formula & symmetry & case & theory & remark & E$_{surf}$ [J/m^2] \\
\hline
LaTl$_{5}$S$_{4}$ & C2/m & (100)-oriented surface, 16.6 Å slab & HISS & doubtful: it includes the strain energy of another functional's geometry & 0.06 \\